We ran SCAN+rVV10 on a tin-on-silicon substitution in orthorhombic Cu2HgSiSe4 [Pmn21, No. 31] (on 1 of 4 sublattice sites) (remark: doubtful: it includes the strain energy of another functional's geometry) and found that its energy of substitution is 0.48 eV.
We ran DFT (r2SCAN) on a gold-on-magnesium substitution in cubic ordered Mg0.25Hg0.75S [P-43m, No. 215] (on 1 of 4 sublattice sites) and found that its energy of substitution is 4.17 eV.
We ran SCAN+rVV10 on a cobalt-on-chromium substitution in trigonal Hf2CrN3 [P-3m1, No. 164] (on 1 of 8 sublattice sites) (remark: doubtful: it includes the strain energy of another functional's geometry) and found that its energy of substitution is 0.68 eV.
We ran DFT-PBEsol on a chlorine-on-tellurium substitution in cubic CuSbTe [P213, No. 198] (on 1 of 8 sublattice sites) and found that its energy of substitution is -0.08 eV.
We ran DFT (LDA) on a chlorine-on-iodine substitution (3-fold site) in monoclinic CsTlI4 [P21/c, No. 14] (on 1 of 16 sublattice sites) and found that its energy of substitution is -0.36 eV.
When a gallium-on-tantalum substitution (site 3 of 3) in 4Ha-TaSe2 (on 1 of 12 sublattice sites) is calculated with BEEF-vdW, the energy of substitution is 2.61 eV.
We ran DFT (LDA) on a tin-on-nitrogen substitution in rhombohedral Ag3NO3Se [R3c, No. 161] (on 1 of 4 sublattice sites) (remark: doubtful: it includes the strain energy of another functional's geometry) and found that its energy of substitution is -0.21 eV.
When a nitrogen-on-sulfur substitution in orthorhombic MnS [Cmc21, No. 36] (on 1 of 16 sublattice sites) is calculated with DFT-PBEsol, the energy of substitution is 0.90 eV.
We ran hybrid DFT (HSE06) on Zn substituting for Ga in Y5Ru2Ga [Fmmm] (1 in 4) and found that its energy of substitution is 0.66 eV.
When a silver-on-indium substitution in trigonal CoPdAu2In [P3m1, No. 156] (on 1 of 6 sublattice sites) is calculated with PET-OMat-S (machine-learned potential), the energy of substitution is 0.94 eV.
We ran DFT (r2SCAN) on Cd substituting for Mn in KMnF3 [Pnma] (1 in 8) (remark: not the ground state; doubtful: two programs disagree under PBEsol) and found that its energy of substitution is 1.51 eV.
We ran PET-OMAD-S (machine-learned potential) on W substituting for Ta in Ta4AlSi [I422] (1 in 16) and found that its energy of substitution is 0.54 eV.
We ran DFT-PBEsol on a gallium-on-boron substitution in cubic Mn2Co21B6 [Fm-3m, No. 225] (on 1 of 6 sublattice sites) and found that its energy of substitution is 2.72 eV.
We ran r²SCAN+SOC on a strontium-on-sodium substitution in rhombohedral NaAg2AlF6 [R-3, No. 148] (on 1 of 4 sublattice sites) and found that its energy of substitution is -1.43 eV.
When a cadmium-on-silver substitution (10-fold site) in triclinic LaAg9Zn3 [P-1, No. 2] (on 1 of 18 sublattice sites) is calculated with DFT-PBEsol, the energy of substitution is -0.02 eV.
When a phosphorus-on-selenium substitution (site 3 of 4) in orthorhombic TiMo3Se8 [Pmm2, No. 25] (on 1 of 16 sublattice sites) is calculated with DFT (LDA) (remark: doubtful: it includes the strain energy of another functional's geometry), the energy of substitution is 1.20 eV.